Relaxed structures from a DFT study of the aqueous equilibrium [CeCl2(H2O)6]²⁺ ⇌ [CeCl2(OH)(H2O)4]⁺ + H2O + H⁺

They can include metastable forms and fragments. Learned potentials proposed many of the starting structures.

A dissolved species (1 Ce, 2 Cl, 11 H and 6 O atoms, charge +1, singlet), relaxed in B3LYP-D4 in a continuum of water:
20
pbc="F F F"
Ce -0.122 -0.054 0.456
Cl 2.235 -0.982 1.405
Cl -2.603 -0.754 -0.255
O -0.627 0.297 2.433
O -1.228 2.219 0.488
O -0.452 0.985 -1.904
O 0.765 -1.565 -1.385
O -0.499 -2.441 1.269
O 1.618 1.749 0.113
H -0.606 -0.341 3.165
H 2.528 1.474 -0.083
H -1.133 0.575 -2.462
H -1.073 2.73 -0.324
H -1.132 -2.985 0.772
H 1.019 -2.469 -1.138
H -0.96 2.795 1.223
H 0.298 -2.985 1.375
H 0.214 -1.653 -2.18
H 1.397 2.439 -0.534
H 0.361 0.967 -2.435

A dissolved species (1 Ce, 2 Cl, 9 H and 5 O atoms, charge +1, singlet), relaxed in B3LYP-D4 in a continuum of water:
17
pbc="F F F"
Ce -0.881 -0.28 0.043
Cl -2.795 -1.661 -1.173
Cl -1.553 -1.587 2.241
O 1.202 -1.633 0.398
O -2.251 1.229 0.348
O 0.343 0.939 1.898
O 0.346 1.635 -0.99
O 0.032 -0.884 -2.237
H -2.208 1.996 0.944
H 1.878 -1.508 -0.288
H 0.335 2.472 -0.497
H -0.131 -1.782 -2.57
H 0.635 0.426 2.669
H 1.667 -1.551 1.248
H 0.978 -0.716 -2.38
H 1.273 1.486 -1.241
H 1.13 1.418 1.588

A dissolved species (1 Ce, 2 Cl, 13 H and 7 O atoms, charge +1, singlet), relaxed in B3LYP-D4 in a continuum of water:
23
pbc="F F F"
Ce -0.119 -0.047 0.434
Cl 2.061 -1.189 1.604
Cl -2.657 -0.642 -0.299
O -0.741 0.32 2.384
O 2.056 0.239 -1.108
O -1.392 2.254 0.518
O -0.562 1.118 -1.855
O 0.132 -1.916 -1.31
O -0.797 -2.343 1.476
O 1.307 1.994 0.925
H -0.85 -0.376 3.052
H 1.959 2.144 0.22
H -1.194 0.67 -2.438
H 1.992 -0.12 -2.008
H -2.181 2.268 1.082
H -1.543 -2.77 1.025
H 1.035 -2.241 -1.457
H -1.693 2.502 -0.371
H -0.082 -3 1.49
H 2.781 -0.253 -0.688
H -0.404 -2.709 -1.15
H 0.696 2.75 0.89
H 0.197 1.347 -2.415

A dissolved species (1 Ce, 2 Cl, 7 H and 4 O atoms, charge +1, singlet), relaxed in B3LYP-D4 in a continuum of water:
14
pbc="F F F"
Ce -0.138 0.46 -0.769
Cl -1.438 2.732 -0.849
Cl -1.772 -0.57 -2.543
O 1.314 1.027 -2.096
O -1.683 0.155 1.163
O 1.359 0.796 1.136
O 0.202 -1.913 -0.215
H 1.854 0.505 -2.716
H -1.446 -0.574 1.761
H -1.94 0.899 1.733
H 1.161 0.371 1.987
H 2.321 0.744 1.014
H 0.737 -2.081 0.58
H -0.532 -2.551 -0.186

A dissolved species (1 Ce, 2 Cl, 9 H and 5 O atoms, charge +1, singlet), relaxed in B3LYP-D4 in a continuum of water:
17
pbc="F F F"
Ce 0.067 -0.017 -0.437
Cl 0.733 -0.789 -2.905
Cl -1.71 1.663 -1.445
O 1.516 -1.17 0.461
O -1.523 -1.836 -1.023
O 0.312 1.828 1.259
O 1.819 1.585 -1.183
O -1.374 -0.679 1.527
H -1.081 -0.288 2.367
H 1.409 -2.12 0.647
H 1.061 1.708 1.867
H 2.267 2.123 -0.509
H -1.366 -2.408 -1.792
H -0.463 1.98 1.826
H -2.318 -0.459 1.454
H -1.857 -2.411 -0.314
H 2.508 1.29 -1.8

A dissolved species (1 Ce, 2 Cl, 7 H and 4 O atoms, charge +1, singlet), relaxed in B3LYP-D4 in a continuum of water:
14
pbc="F F F"
Ce -0.005 -0.049 -0.748
Cl 0.47 1.748 -2.598
Cl 1.258 -1.892 -2.115
O 2.062 0.956 0.22
O -1.845 -0.452 -1.542
O -0.978 1.255 1.07
O -0.013 -1.793 0.981
H -2.285 -0.463 -2.409
H -0.457 1.414 1.875
H -0.216 -2.716 0.752
H 2.327 0.587 1.08
H -1.887 1.068 1.36
H 2.128 1.921 0.311
H -0.558 -1.584 1.76

A dissolved species (1 Ce, 2 Cl, 9 H and 5 O atoms, charge +1, singlet), relaxed in B3LYP-D4 in a continuum of water:
17
pbc="F F F"
Ce 0.091 -0.065 -0.401
Cl 0.749 -0.879 -2.856
Cl -1.718 1.588 -1.407
O 1.572 -1.199 0.467
O -1.535 -1.862 -0.944
O 0.368 1.78 1.29
O 1.776 1.599 -1.192
O -1.28 -0.743 1.601
H -0.81 -0.658 2.447
H 1.616 -2.171 0.422
H -0.338 1.819 1.956
H 1.98 1.673 -2.138
H -1.407 -2.463 -1.696
H 1.199 1.738 1.791
H -2.117 -0.262 1.72
H -1.849 -2.405 -0.202
H 1.704 2.509 -0.858

A dissolved species with 12 outer waters (1 Ce, 2 Cl, 35 H and 18 O atoms, charge +1, singlet), relaxed in B3LYP-D4 in a continuum of water:
56
pbc="F F F"
Ce -0.39 -0.217 1.236
Cl 2.035 -1.693 1.43
Cl -3.114 -0.421 1.134
O -0.445 -0.667 3.227
O -1.325 1.903 2.289
O -1.018 1.411 -0.759
O 0.124 -1.141 -1.11
O -0.952 -2.719 1.153
O 1.333 1.437 1.26
H -0.779 -1.523 3.604
H 2.09 1.447 0.607
H -1.643 0.909 -1.323
H -2.202 2.255 1.98
H -1.541 -3.003 0.388
H 0.578 -2.013 -1.224
H -0.729 2.672 2.259
H -0.127 -3.22 1.04
H -0.732 -1.189 -1.585
H 1.02 2.382 1.297
H -0.204 1.476 -1.315
O 3.256 1.709 -0.568
H 3.862 0.937 -0.465
H 2.662 1.492 -1.324
O 1.568 -3.44 -1.244
H 2.305 -3.401 -1.874
H 1.968 -3.268 -0.369
O -2.525 -0.711 -1.987
H -3.118 -0.66 -1.212
H -3.09 -0.606 -2.768
O 1.256 1.063 -2.295
H 1.215 1.107 -3.263
H 1.008 0.142 -2.049
O 3.056 4.36 0.262
H 3.165 4.94 -0.506
H 3.219 3.45 -0.077
O -2.421 -3.51 -0.909
H -2.475 -2.731 -1.491
H -1.785 -4.129 -1.347
O -3.59 3.081 1.372
H -4.103 2.406 0.9
H -3.077 3.548 0.672
O -1.56 -3.083 3.838
H -1.461 -3.184 2.865
H -0.989 -3.765 4.222
O 4.67 -0.587 -0.057
H 3.903 -1.014 0.379
H 4.853 -1.14 -0.832
O 0.548 4.017 1.352
H 1.404 4.289 0.939
H -0.147 4.18 0.676
O -1.668 4.043 -0.361
H -1.469 3.113 -0.627
H -1.771 4.542 -1.185
O -0.494 -5.216 -1.831
H 0.298 -4.666 -1.637
H -0.451 -5.395 -2.782

A dissolved species with 12 outer waters (1 Ce, 2 Cl, 35 H and 18 O atoms, charge +1, singlet), relaxed in B3LYP-D4 in a continuum of water:
56
pbc="F F F"
Ce -0.542 -0.55 1.768
Cl 1.642 -1.654 2.896
Cl -3.123 -1.057 0.747
O -1.361 -0.719 3.681
O -1.635 1.595 2.268
O -0.743 0.712 -0.514
O 0.664 -1.804 -0.115
O -1.105 -3.035 2.022
O 1.121 1.187 1.841
H -1.407 -1.571 4.147
H 2.087 0.967 1.788
H -1.123 0.111 -1.175
H -2.495 1.597 2.712
H -1.995 -3.216 1.681
H 0.887 -2.728 0.154
H -1.521 2.491 1.827
H -0.499 -3.655 1.544
H -0.007 -1.927 -0.839
H 1.031 2.045 1.35
H 0.109 1.027 -0.923
O 1.307 3.484 0.388
H 2.224 3.659 0.71
H 1.419 2.964 -0.439
O 2.961 -0.492 -0.847
H 2.17 -1.042 -0.617
H 3.517 -1.039 -1.422
O -1.402 -2.349 -1.785
H -1.629 -1.72 -2.52
H -2.085 -2.188 -1.107
O -2.146 -0.479 -3.6
H -1.456 0.188 -3.74
H -2.834 -0.026 -3.049
O 3.919 3.57 1.252
H 3.973 2.592 1.356
H 4.055 3.926 2.144
O 1.51 1.645 -1.65
H 1.469 1.771 -2.61
H 2.153 0.91 -1.489
O -1.308 3.951 1.115
H -1.773 3.772 0.269
H -0.353 3.907 0.878
O -4.018 0.657 -1.931
H -3.596 1.519 -1.717
H -3.866 0.124 -1.126
O -0.678 -5.005 -1.756
H -0.139 -5.226 -2.531
H -0.968 -4.072 -1.899
O 3.759 0.799 1.405
H 4.236 0.221 2.02
H 3.619 0.268 0.582
O -2.408 2.849 -1.206
H -2.055 3.253 -2.014
H -1.769 2.134 -0.977
O 0.659 -4.445 0.528
H 0.245 -4.793 -0.305
H 1.3 -5.105 0.831

A dissolved species with 12 outer waters (1 Ce, 2 Cl, 33 H and 17 O atoms, charge +1, singlet), relaxed in B3LYP-D4 in a continuum of water:
53
pbc="F F F"
Ce 0.858 -1.4 -0.128
Cl 1.937 -2.558 -2.28
Cl 0.084 0.558 -2.008
O 1.517 -2.876 1.116
O -0.845 -2.999 -0.729
O 1.253 0.026 1.972
O 3.015 -0.312 -0.401
O -1.326 -0.629 0.847
H -1.276 0.295 1.188
H 1.356 -2.774 2.097
H 0.518 0.668 2.094
H 3.53 -0.226 -1.253
H -1.485 -2.671 -1.418
H 2.046 0.606 1.9
H -2.149 -0.652 0.295
H -1.368 -3.46 -0.016
H 3.179 0.512 0.117
O 3.128 1.876 1.204
H 3.898 2.36 1.538
H 2.505 2.537 0.83
O -2.513 -1.956 -2.577
H -2.971 -1.314 -1.986
H -1.932 -1.409 -3.129
O -3.562 -0.289 -0.658
H -3.398 0.681 -0.719
H -4.442 -0.394 -0.267
O -0.953 4.719 -1.1
H -1.614 4 -1.013
H -1.288 5.438 -0.542
O 0.968 -2.203 3.7
H 1.152 -1.305 3.359
H -0.012 -2.272 3.628
O -0.806 1.906 1.715
H -1.039 2.446 2.486
H -0.155 2.427 1.174
O -1.738 -2.267 3.046
H -2.442 -1.935 3.624
H -1.651 -1.607 2.317
O -2.133 -4.289 1.24
H -2.098 -3.634 1.979
H -3.076 -4.424 1.063
O -2.412 2.263 -0.726
H -1.702 1.811 -1.224
H -2.089 2.219 0.197
O 4.408 -0.002 -2.658
H 4.962 0.792 -2.599
H 3.718 0.213 -3.335
O 0.951 3.046 -0.018
H 0.867 2.334 -0.681
H 0.399 3.78 -0.384
O 2.321 0.482 -4.375
H 2.312 1.364 -4.777
H 1.593 0.5 -3.722

A dissolved species with 12 outer waters (1 Ce, 2 Cl, 33 H and 17 O atoms, charge +1, singlet), relaxed in B3LYP-D4 in a continuum of water:
53
pbc="F F F"
Ce -0.36 0.4 -1.501
Cl 0.221 -0.974 -3.746
Cl -2.08 2.029 -2.805
O 0.666 -1.069 -0.417
O -2.135 -1.274 -1.797
O 0.794 1.807 0.151
O 1.243 1.838 -2.676
O -2.011 0.635 0.29
H -1.759 -0.016 0.991
H 1.662 -1.064 -0.368
H 0.573 1.9 1.112
H 2.159 1.445 -2.599
H -1.957 -1.99 -2.426
H 1 2.715 -0.177
H -2.08 1.523 0.73
H -2.704 -1.658 -1.067
H 1.29 2.743 -2.287
O 1.102 4.145 -1.181
H 0.167 4.452 -1.045
H 1.683 4.9 -1.01
O 0.2 2.3 2.758
H 0.115 1.505 3.352
H 0.825 2.901 3.189
O -0.061 0.028 4.171
H -0.365 -0.527 3.407
H -0.807 0.041 4.79
O 3.654 0.711 -2.376
H 3.592 -0.04 -1.74
H 4.021 0.331 -3.188
O -3.642 -2.382 0.079
H -3.007 -2.958 0.57
H -3.932 -1.719 0.725
O 3.352 -1.266 -0.471
H 3.363 -2.246 -0.636
H 3.845 -1.126 0.352
O -2.049 3.068 1.475
H -1.274 2.907 2.069
H -2.793 3.299 2.051
O -0.835 -1.247 1.915
H -1.179 -2.166 1.872
H -0.158 -1.214 1.201
O 0.271 -3.747 -0.701
H -0.132 -3.945 -1.561
H 0.338 -2.758 -0.668
O -1.537 4.572 -0.8
H -1.822 3.929 -1.477
H -1.723 4.11 0.051
O -1.646 -3.825 1.269
H -1.696 -4.653 1.77
H -0.951 -3.953 0.576
O 3.051 -3.913 -0.989
H 3.431 -4.525 -0.34
H 2.075 -3.98 -0.868

A dissolved species with 12 outer waters (1 Ce, 2 Cl, 37 H and 19 O atoms, charge +1, singlet), relaxed in B3LYP-D4 in a continuum of water:
59
pbc="F F F"
Ce -0.559 0.783 1.715
Cl 1.052 -1.427 2.276
Cl -3.152 1.534 1.239
O -0.561 1.33 3.723
O -0.511 3.237 1.444
O 0.246 1.231 -0.613
O 1.919 -0.862 -0.88
O -2.003 -0.908 3.037
O 1.775 1.566 1.905
H -1.121 0.905 4.393
H 2.558 0.972 2.045
H -0.538 1.381 -1.197
H -0.833 3.589 0.574
H -2.655 -1.422 2.501
H 1.792 -1.15 0.045
H 0.326 3.739 1.608
H -1.424 -1.574 3.441
H 1.779 -1.676 -1.42
H 2.039 2.14 1.152
H 0.739 0.425 -0.916
O -1.446 -1.027 0.107
H -1.593 -0.871 -0.86
H -2.302 -1.403 0.432
O 4.109 0.203 2.015
H 3.935 -0.745 2.118
H 4.269 0.329 1.05
O 4.12 0.729 -0.702
H 4.832 0.55 -1.334
H 3.397 0.086 -0.909
O -3.577 -2.23 1.275
H -4.515 -2.071 1.094
H -3.4 -3.192 1.104
O -2.7 -4.74 0.786
H -1.823 -4.428 0.456
H -3.106 -5.199 0.034
O 2.454 2.955 -0.472
H 1.626 2.504 -0.741
H 3.158 2.289 -0.642
O -0.313 -3.554 0.012
H -0.65 -2.626 0.059
H 0.299 -3.615 0.764
O 1.791 4.747 1.55
H 1.583 5.632 1.215
H 2.172 4.264 0.784
O -2.155 1.764 -1.865
H -2.198 0.87 -2.284
H -2.644 1.663 -1.024
O -2.037 -0.84 -2.565
H -1.34 -1.192 -3.182
H -2.845 -1.339 -2.761
O -0.111 -1.85 -4.15
H 0.436 -2.361 -3.506
H 0.48 -1.169 -4.503
O -1.183 4.242 -0.989
H -1.912 4.88 -0.986
H -1.521 3.471 -1.487
O 1.258 -3.179 -2.191
H 1.892 -3.896 -2.344
H 0.689 -3.464 -1.431

A dissolved species with 12 outer waters (1 Ce, 2 Cl, 37 H and 19 O atoms, charge +1, singlet), relaxed in B3LYP-D4 in a continuum of water:
59
pbc="F F F"
Ce -0.101 0.667 1.861
Cl 2.317 0.019 3.195
Cl -2.869 0.146 1.881
O -0.367 1.413 3.781
O -1.2 2.857 1.453
O -0.795 0.75 -0.612
O 1.2 -0.888 0.39
O -0.52 -1.539 2.866
O 1.607 2.232 1.09
H 0.081 1.101 4.583
H 2.558 1.951 1.021
H -1.746 0.953 -0.784
H -1.761 3.004 0.649
H -1.469 -1.706 2.982
H 1.843 -1.554 0.743
H -0.589 3.63 1.424
H -0.125 -2.399 2.518
H 0.675 -1.337 -0.313
H 1.369 2.614 0.214
H -0.639 -0.097 -1.091
O -3.308 -2.535 0.033
H -3.338 -2.135 -0.865
H -3.149 -1.777 0.629
O -2.485 3.594 -0.85
H -2.896 2.76 -1.16
H -1.646 3.654 -1.338
O 0.456 -3.813 1.966
H -0.009 -3.918 1.102
H 1.381 -3.581 1.746
O 0.526 3.063 -1.333
H 1.03 3.037 -2.16
H 0.064 2.195 -1.261
O 0.209 5.104 0.646
H 0.374 4.569 -0.156
H 1.09 5.299 0.999
O -1.01 -3.918 -0.363
H -1.886 -3.495 -0.154
H -1.217 -4.782 -0.749
O 2.84 0.34 -1.518
H 2.454 1.188 -1.787
H 2.224 -0.003 -0.831
O -0.309 -1.703 -1.783
H 0.443 -1.757 -2.425
H -0.48 -2.608 -1.422
O 1.92 -1.579 -3.334
H 1.803 -1.206 -4.221
H 2.333 -0.859 -2.801
O 4.154 1.334 0.802
H 3.939 0.907 -0.055
H 4.038 0.633 1.467
O 2.953 -2.608 1.525
H 3.804 -2.784 1.093
H 3.14 -1.977 2.248
O -2.975 -1.325 -2.478
H -3.262 -1.661 -3.34
H -1.998 -1.444 -2.438
O -3.486 1.032 -1.206
H -3.423 0.214 -1.757
H -3.768 0.73 -0.324
